Simulation summary

Calculations on orthorhombic Ba4P2O(110) (Cmce) (9.7 Å thick film) with DFT-HSE06 yield a computed band gap of 1.41 eV.
Calculations on Ca5Zn4Ga (P4/mmm) with DFT-PBEsol yield a formation energy of -0.26 eV per atom.
With TM, we obtain for I substituting for Se (site 2 of 5) in Hf5S3Se5Te2 (P3m1) (1 in 15) (remark: doubtful: it includes the strain energy of another functional's geometry) a substitution energy of 0.54 eV.
Calculations on V substituting for Zr (site 3 of 3) in HfZr3S6Se2 (P2/m) (1 in 6) with MACE-MPA-0+D3(BJ) (machine-learned potential) yield a substitution energy of 2.63 eV.